Calculated properties

MACE-MPA-0 (machine-learned potential) predicts that RuIr2Ba (space group R3m) has a formation enthalpy of 0.1 eV per atom.
Measurements on unstrained ZnS (8H, P63mc) find a band gap of 3.83 eV. DD-RSH-CAM gives 8H-zinc sulfide (under biaxial strain of -0.8% in the (11-20) plane) a theoretical smallest valence-to-conduction band gap at the same k-point of 4.096 eV.
DFT-PBEsol predicts that Ba4H4IBr3 (space group I4mm) has a Debye temperature from elastic wave velocities of 204.6 K.
DFT-PBEsol gives Al2LaSi2 (space group P-3m1) a V/N of 21 A^3/atom.